Calculations on a Si_Hf-Y_Hf pair in monoclinic hafnium dioxide (space group P2_1/c) (in its lowest form at each charge) with DD-r2SCAN (remark: not checked against measurements) yield a lowest eigenvalue of the elastic dipole tensor in charge state -1, with the Fermi level at the VBM (positive for lattice expansion) of 6.9 eV, a middle eigenvalue of the elastic dipole tensor, charge state -1, EF at the valence band maximum (positive for lattice expansion) of 11.3 eV and a maximum eigenvalue of the elastic dipole tensor Pij for q = -1 and EF = E_VBM (positive = expansive) of 20.5 eV.
With DFT-r2SCAN, we obtain for a B_Si-C_Si pair in 4H-silicon carbide (in its lowest form at each charge) (remark: the pair may not be bound; not checked against measurements) a lowest eigenvalue of the elastic dipole tensor in charge state -1, with the Fermi level at the VBM (positive for lattice expansion) of -24.3 eV, a middle eigenvalue of the elastic dipole tensor, charge state -1, EF at the valence band maximum (positive for lattice expansion) of -23.9 eV and a maximum eigenvalue of the elastic dipole tensor Pij for q = -1 and EF = E_VBM (positive = expansive) of -18.9 eV.